Calculated properties

gaseous Ni(CO)2(NCMe), name: (acetonitrile)dicarbonylnickel
functional: G0W0@ωB97X-D3(BJ)//ωB97X-D3(BJ)
remark: not checked against measurements
ionisation energy of occupied level 7, counted from the highest, degenerate levels grouped: 13.6 eV
ionisation energy of occupied level 8, counted from the highest, degenerate levels grouped: 14.9 eV
ionisation energy of occupied level 9, counted from the highest, degenerate levels grouped: 15.6 eV
ionisation energy of occupied level 10, counted from the highest, degenerate levels grouped: 15.8 eV
ionisation energy of occupied level 11, counted from the highest, degenerate levels grouped: 16.1 eV
ionisation energy of occupied level 12, counted from the highest, degenerate levels grouped: 16.3 eV

gaseous P(NEtMe)2(OH), name: bis(ethylmethylamino)(hydroxy)phosphine
functional: G0W0@ωB97X-D3(BJ)//ωB97X-D3(BJ)
ionisation energy of occupied level 7, counted from the highest, degenerate levels grouped: 13.2 eV
ionisation energy of occupied level 8, counted from the highest, degenerate levels grouped: 13.8 eV
ionisation energy of occupied level 9, counted from the highest, degenerate levels grouped: 14.2 eV
ionisation energy of occupied level 10, counted from the highest, degenerate levels grouped: 14.5 eV
ionisation energy of occupied level 11, counted from the highest, degenerate levels grouped: 14.9 eV
ionisation energy of occupied level 12, counted from the highest, degenerate levels grouped: 15.2 eV

gaseous Zr(NEtMe), name: (ethylmethylamido)zirconium
functional: G0W0@ωB97X-D3(BJ)//ωB97X-D3(BJ)
remark: not checked against measurements; a ground state's spin is unsure
ionisation energy of occupied level 7, counted from the highest, degenerate levels grouped: 13.3 eV
ionisation energy of occupied level 8, counted from the highest, degenerate levels grouped: 14.1 eV
ionisation energy of occupied level 9, counted from the highest, degenerate levels grouped: 14.3 eV
ionisation energy of occupied level 10, counted from the highest, degenerate levels grouped: 15.1 eV
ionisation energy of occupied level 11, counted from the highest, degenerate levels grouped: 15.9 eV
ionisation energy of occupied level 12, counted from the highest, degenerate levels grouped: 16.3 eV

gaseous WMe, name: methyltungsten
functional: G0W0@ωB97X-D3(BJ)//ωB97X-D3(BJ)
remark: not checked against measurements
ionisation energy of occupied level 7, counted from the highest, degenerate levels grouped: 21.3 eV

gaseous NClBr2, name: dibromochloroamine
functional: G0W0@ωB97X-D3(BJ)//ωB97X-D3(BJ)
ionisation energy of occupied level 7, counted from the highest, degenerate levels grouped: 14.9 eV
ionisation energy of occupied level 8, counted from the highest, degenerate levels grouped: 16.0 eV
ionisation energy of occupied level 9, counted from the highest, degenerate levels grouped: 16.3 eV

gaseous ZrF2(NMe2)2, name: bis(dimethylamido)difluorozirconium
functional: G0W0@ωB97X-D3(BJ)//ωB97X-D3(BJ)
remark: not checked against measurements
ionisation energy of occupied level 7, counted from the highest, degenerate levels grouped: 13.8 eV
ionisation energy of occupied level 8, counted from the highest, degenerate levels grouped: 14.0 eV
ionisation energy of occupied level 9, counted from the highest, degenerate levels grouped: 14.1 eV
ionisation energy of occupied level 10, counted from the highest, degenerate levels grouped: 14.2 eV
ionisation energy of occupied level 11, counted from the highest, degenerate levels grouped: 14.6 eV
ionisation energy of occupied level 12, counted from the highest, degenerate levels grouped: 15.4 eV

gaseous Zn(NHMe), name: (methylamido)zinc
functional: G0W0@ωB97X-D3(BJ)//ωB97X-D3(BJ)
remark: not checked against measurements
ionisation energy of occupied level 7, counted from the highest, degenerate levels grouped: 14.5 eV
ionisation energy of occupied level 8, counted from the highest, degenerate levels grouped: 15.3 eV
ionisation energy of occupied level 9, counted from the highest, degenerate levels grouped: 16.9 eV
ionisation energy of occupied level 10, counted from the highest, degenerate levels grouped: 17.1 eV
ionisation energy of occupied level 11, counted from the highest, degenerate levels grouped: 21.2 eV
ionisation energy of occupied level 12, counted from the highest, degenerate levels grouped: 26.2 eV

gaseous GeH2(thf), name: dihydrido(tetrahydrofuran)germanium
functional: G0W0@ωB97X-D3(BJ)//ωB97X-D3(BJ)
ionisation energy of occupied level 7, counted from the highest, degenerate levels grouped: 14.9 eV
ionisation energy of occupied level 8, counted from the highest, degenerate levels grouped: 15.4 eV
ionisation energy of occupied level 9, counted from the highest, degenerate levels grouped: 15.8 eV
ionisation energy of occupied level 10, counted from the highest, degenerate levels grouped: 16.4 eV
ionisation energy of occupied level 11, counted from the highest, degenerate levels grouped: 17.8 eV
ionisation energy of occupied level 12, counted from the highest, degenerate levels grouped: 18.2 eV

gaseous NiF(dmamp), name: (1-dimethylamino-2-methyl-2-propoxo)fluoronickel
functional: G0W0@ωB97X-D3(BJ)//ωB97X-D3(BJ)
remark: not checked against measurements
ionisation energy of occupied level 7, counted from the highest, degenerate levels grouped: 10.5 eV
ionisation energy of occupied level 8, counted from the highest, degenerate levels grouped: 10.6 eV
ionisation energy of occupied level 9, counted from the highest, degenerate levels grouped: 10.8 eV
ionisation energy of occupied level 10, counted from the highest, degenerate levels grouped: 11.2 eV
ionisation energy of occupied level 11, counted from the highest, degenerate levels grouped: 11.7 eV
ionisation energy of occupied level 12, counted from the highest, degenerate levels grouped: 11.9 eV

gaseous Sc(SH)2, name: bis(sulfanyl)scandium
functional: G0W0@ωB97X-D3(BJ)//ωB97X-D3(BJ)
remark: not checked against measurements
ionisation energy of occupied level 7, counted from the highest, degenerate levels grouped: 21.5 eV
ionisation energy of occupied level 8, counted from the highest, degenerate levels grouped: 38.6 eV
ionisation energy of occupied level 9, counted from the highest, degenerate levels grouped: 39.5 eV

gaseous XeF3, name: xenon trifluoride
functional: G0W0@ωB97X-D3(BJ)//ωB97X-D3(BJ)
remark: not checked against measurements
ionisation energy of occupied level 7, counted from the highest, degenerate levels grouped: 15.6 eV
ionisation energy of occupied level 8, counted from the highest, degenerate levels grouped: 16.6 eV
ionisation energy of occupied level 9, counted from the highest, degenerate levels grouped: 16.7 eV
ionisation energy of occupied level 10, counted from the highest, degenerate levels grouped: 17.9 eV
ionisation energy of occupied level 11, counted from the highest, degenerate levels grouped: 18.4 eV
ionisation energy of occupied level 12, counted from the highest, degenerate levels grouped: 27.0 eV

gaseous SeF4, name: selenium tetrafluoride
functional: G0W0@ωB97X-D3(BJ)//ωB97X-D3(BJ)
ionisation energy of occupied level 7, counted from the highest, degenerate levels grouped: 19.6 eV

gaseous PMe2(SMe), name: (methanethiolato)dimethylphosphine
functional: G0W0@ωB97X-D3(BJ)//ωB97X-D3(BJ)
ionisation energy of occupied level 7, counted from the highest, degenerate levels grouped: 14.8 eV
ionisation energy of occupied level 8, counted from the highest, degenerate levels grouped: 15.1 eV
ionisation energy of occupied level 9, counted from the highest, degenerate levels grouped: 17.4 eV

gaseous pyrazine
functional: G0W0@ωB97X-D3(BJ)//ωB97X-D3(BJ)
ionisation energy of occupied level 7, counted from the highest, degenerate levels grouped: 15.3 eV
ionisation energy of occupied level 8, counted from the highest, degenerate levels grouped: 16.9 eV
ionisation energy of occupied level 9, counted from the highest, degenerate levels grouped: 17.3 eV
ionisation energy of occupied level 10, counted from the highest, degenerate levels grouped: 17.8 eV

gaseous GaCl2(OH2), name: aquadichlorogallium
functional: G0W0@ωB97X-D3(BJ)//ωB97X-D3(BJ)
remark: not checked against measurements
ionisation energy of occupied level 7, counted from the highest, degenerate levels grouped: 12.3 eV
ionisation energy of occupied level 8, counted from the highest, degenerate levels grouped: 12.8 eV
ionisation energy of occupied level 9, counted from the highest, degenerate levels grouped: 13.6 eV
ionisation energy of occupied level 10, counted from the highest, degenerate levels grouped: 14.0 eV
ionisation energy of occupied level 11, counted from the highest, degenerate levels grouped: 15.7 eV
ionisation energy of occupied level 12, counted from the highest, degenerate levels grouped: 17.3 eV

gaseous Rh(NO), name: nitrosylrhodium
functional: G0W0@ωB97X-D3(BJ)//ωB97X-D3(BJ)
remark: not checked against measurements
ionisation energy of occupied level 7, counted from the highest, degenerate levels grouped: 35.9 eV

gaseous CF3O, name: trifluoromethoxy radical
functional: G0W0@ωB97X-D3(BJ)//ωB97X-D3(BJ)
remark: not checked against measurements
ionisation energy of occupied level 7, counted from the highest, degenerate levels grouped: 17.9 eV
ionisation energy of occupied level 8, counted from the highest, degenerate levels grouped: 18.3 eV
ionisation energy of occupied level 9, counted from the highest, degenerate levels grouped: 20.1 eV
ionisation energy of occupied level 10, counted from the highest, degenerate levels grouped: 20.7 eV
ionisation energy of occupied level 11, counted from the highest, degenerate levels grouped: 21.6 eV
ionisation energy of occupied level 12, counted from the highest, degenerate levels grouped: 24.1 eV

gaseous Ni(OH)2, name: dihydroxonickel
functional: G0W0@ωB97X-D3(BJ)//ωB97X-D3(BJ)
remark: not checked against measurements
ionisation energy of occupied level 7, counted from the highest, degenerate levels grouped: 12.0 eV
ionisation energy of occupied level 8, counted from the highest, degenerate levels grouped: 12.2 eV
ionisation energy of occupied level 9, counted from the highest, degenerate levels grouped: 12.8 eV
ionisation energy of occupied level 10, counted from the highest, degenerate levels grouped: 12.9 eV
ionisation energy of occupied level 11, counted from the highest, degenerate levels grouped: 14.9 eV
ionisation energy of occupied level 12, counted from the highest, degenerate levels grouped: 16.3 eV

gaseous YEtCl2, name: dichloro(ethyl)yttrium
functional: G0W0@ωB97X-D3(BJ)//ωB97X-D3(BJ)
remark: not checked against measurements
ionisation energy of occupied level 7, counted from the highest, degenerate levels grouped: 13.8 eV
ionisation energy of occupied level 8, counted from the highest, degenerate levels grouped: 15.5 eV
ionisation energy of occupied level 9, counted from the highest, degenerate levels grouped: 16.1 eV
ionisation energy of occupied level 10, counted from the highest, degenerate levels grouped: 20.4 eV
ionisation energy of occupied level 11, counted from the highest, degenerate levels grouped: 23.5 eV
ionisation energy of occupied level 12, counted from the highest, degenerate levels grouped: 24.2 eV

gaseous LaCl2(NHtBu), name: (tert-butylamido)dichlorolanthanum
functional: G0W0@ωB97X-D3(BJ)//ωB97X-D3(BJ)
remark: not checked against measurements
ionisation energy of occupied level 7, counted from the highest, degenerate levels grouped: 11.6 eV
ionisation energy of occupied level 8, counted from the highest, degenerate levels grouped: 12.4 eV
ionisation energy of occupied level 9, counted from the highest, degenerate levels grouped: 13.5 eV
ionisation energy of occupied level 10, counted from the highest, degenerate levels grouped: 13.6 eV
ionisation energy of occupied level 11, counted from the highest, degenerate levels grouped: 14.3 eV
ionisation energy of occupied level 12, counted from the highest, degenerate levels grouped: 15.6 eV

gaseous borazine
functional: G0W0@ωB97X-D3(BJ)//ωB97X-D3(BJ)
ionisation energy of occupied level 7, counted from the highest, degenerate levels grouped: 18.7 eV

gaseous BI2, name: boron diiodide
functional: G0W0@ωB97X-D3(BJ)//ωB97X-D3(BJ)
remark: not checked against measurements
ionisation energy of occupied level 7, counted from the highest, degenerate levels grouped: 12.4 eV
ionisation energy of occupied level 8, counted from the highest, degenerate levels grouped: 12.7 eV
ionisation energy of occupied level 9, counted from the highest, degenerate levels grouped: 15.0 eV
ionisation energy of occupied level 10, counted from the highest, degenerate levels grouped: 15.6 eV
ionisation energy of occupied level 11, counted from the highest, degenerate levels grouped: 21.6 eV
ionisation energy of occupied level 12, counted from the highest, degenerate levels grouped: 22.4 eV

gaseous 1,3-C4H6, name: 1,3-butadiene
functional: G0W0@ωB97X-D3(BJ)//ωB97X-D3(BJ)
ionisation energy of occupied level 7, counted from the highest, degenerate levels grouped: 16.2 eV
ionisation energy of occupied level 8, counted from the highest, degenerate levels grouped: 18.7 eV
ionisation energy of occupied level 9, counted from the highest, degenerate levels grouped: 20.0 eV

gaseous RhH(PF3)2, name: hydridobis(trifluorophosphine)rhodium
functional: G0W0@ωB97X-D3(BJ)//ωB97X-D3(BJ)
remark: not checked against measurements
ionisation energy of occupied level 7, counted from the highest, degenerate levels grouped: 14.4 eV
ionisation energy of occupied level 8, counted from the highest, degenerate levels grouped: 15.8 eV
ionisation energy of occupied level 9, counted from the highest, degenerate levels grouped: 16.3 eV
ionisation energy of occupied level 10, counted from the highest, degenerate levels grouped: 17.4 eV
ionisation energy of occupied level 11, counted from the highest, degenerate levels grouped: 18.6 eV
ionisation energy of occupied level 12, counted from the highest, degenerate levels grouped: 19.4 eV